First-principles data

RPBE gives U4Tc7Ge6(211) (#229) (remark: on (211), nearest to Tc) an activation barrier Ea for dissociating gaseous N2 on the surface, calculated with the RPBE functional of 0.16 eV.
RPBE predicts that Ho2Co2Al(001) (#71) (remark: on (001), nearest to Co and Ho) has an activation barrier Ea for dissociating gaseous N2 on the surface, calculated with the RPBE functional of 0.59 eV.
RPBE gives the (121) surface of Co4Ni16OsPt19 (I4/m) (remark: on the Co2Ni8OsPt9 side of (121), next to Ni, Os and Pt) an activation barrier Ea for dissociating gaseous N2 on the surface, calculated with the RPBE functional of 1.74 eV, a RPBE activation energy for N2* dissociation of 2.27 eV, an ETS for N2 dissociation in RPBE of 1.74 eV and a final-state energy EFS for N2 dissociation (adjacent fragments, RPBE) of 0.33 eV.
RPBE gives the (211) surface of Ba5Ga2 (Ibam) (remark: on (211), next to Ba and Ga) an activation barrier Ea for dissociating gaseous N2 on the surface, calculated with the RPBE functional of 0.13 eV, a RPBE activation energy for N2* dissociation of 1.02 eV and a final-state energy EFS for N2 dissociation (adjacent fragments, RPBE) of -1.69 eV.
RPBE predicts that Ta2FeNiGe2(120) (#31) (remark: on (120), next to Fe, Ni and Ta) has an activation barrier Ea for dissociating gaseous N2 on the surface, calculated with the RPBE functional of 1.17 eV, a RPBE activation energy for N2* dissociation of 1.53 eV, an ETS for N2 dissociation in RPBE of 1.17 eV and a final-state energy EFS for N2 dissociation (adjacent fragments, RPBE) of 0.51 eV.
RPBE predicts that Ba4SrNiBi2(100) (#55) (remark: on (100), next to Ba and Ni) has an activation barrier Ea for dissociating gaseous N2 on the surface, calculated with the RPBE functional of 0.86 eV, a RPBE activation energy for N2* dissociation of 1.60 eV, an ETS for N2 dissociation in RPBE of 0.86 eV and a final-state energy EFS for N2 dissociation (adjacent fragments, RPBE) of -1.62 eV.
RPBE gives W2Os3Ir3(001) (#11) (remark: on (001), next to Os) an activation barrier Ea for dissociating gaseous N2 on the surface, calculated with the RPBE functional of 1.48 eV, a RPBE activation energy for N2* dissociation of 1.68 eV and an ETS for N2 dissociation in RPBE of 1.48 eV.
RPBE predicts that La2Rh3Si(10-11) (#166) (remark: on (10−11), next to La and Rh) has an activation barrier Ea for dissociating gaseous N2 on the surface, calculated with the RPBE functional of 0.84 eV, a RPBE activation energy for N2* dissociation of 1.65 eV, an ETS for N2 dissociation in RPBE of 0.84 eV and a final-state energy EFS for N2 dissociation (adjacent fragments, RPBE) of -0.32 eV.
RPBE gives Yb2MgMnCo4Ni(101) (#74) (remark: on (101), next to Co, Mg, Mn and Yb) an activation barrier Ea for dissociating gaseous N2 on the surface, calculated with the RPBE functional of 0.43 eV.
RPBE gives the (11-21) surface of NbMnSi (P-62m) (remark: on the MnSi side of (11−21), nearest to Mn) an activation barrier Ea for dissociating gaseous N2 on the surface, calculated with the RPBE functional of 0.17 eV.
RPBE gives Li3Sr2Bi(11-20) (#166) (remark: on (11−20), next to Li and Sr) an activation barrier Ea for dissociating gaseous N2 on the surface, calculated with the RPBE functional of 0.05 eV, a RPBE activation energy for N2* dissociation of 1.07 eV and a final-state energy EFS for N2 dissociation (adjacent fragments, RPBE) of -1.91 eV.
RPBE gives CaOs2B2(111) (#70) (remark: on (111), nearest to B and Os) an activation barrier Ea for dissociating gaseous N2 on the surface, calculated with the RPBE functional of 0.46 eV, a RPBE activation energy for N2* dissociation of 1.66 eV, an ETS for N2 dissociation in RPBE of 0.46 eV and a final-state energy EFS for N2 dissociation (adjacent fragments, RPBE) of -1.19 eV.
RPBE gives CaYNi4Si4(131) (#65) (remark: on (131), next to Ca, Si and Y) an activation barrier Ea for dissociating gaseous N2 on the surface, calculated with the RPBE functional of 1.36 eV, a RPBE activation energy for N2* dissociation of 1.64 eV and an ETS for N2 dissociation in RPBE of 1.36 eV.
RPBE gives Co2AlB2(111) (#65) (remark: on (111), nearest to B) an activation barrier Ea for dissociating gaseous N2 on the surface, calculated with the RPBE functional of 1.90 eV and a final-state energy EFS for N2 dissociation (adjacent fragments, RPBE) of -0.06 eV.
RPBE predicts that YNiRh2B(100) (#123) (remark: on the YRh side of (100), next to Rh and Y) has an activation barrier Ea for dissociating gaseous N2 on the surface, calculated with the RPBE functional of 1.78 eV, a RPBE activation energy for N2* dissociation of 2.40 eV, an ETS for N2 dissociation in RPBE of 1.78 eV and a final-state energy EFS for N2 dissociation (adjacent fragments, RPBE) of 0.39 eV.
RPBE predicts that Th2RhCu2(010) (#63) (remark: on (010), next to Rh and Th) has an activation barrier Ea for dissociating gaseous N2 on the surface, calculated with the RPBE functional of 0.74 eV, a RPBE activation energy for N2* dissociation of 0.98 eV, an ETS for N2 dissociation in RPBE of 0.74 eV and a final-state energy EFS for N2 dissociation (adjacent fragments, RPBE) of -1.14 eV.